Calculated properties

## LuCoS (F$\bar{4}$3m, cubic)
GGA-PBE results
formation energy per atom: -0.6 eV/atom

## Ce$_{2}$U$_{5}$O$_{13}$ (C2, monoclinic)
r2SCAN+U results
remark: the magnetic order is undecided
net magnetic moment μ: 0.6 μB per atom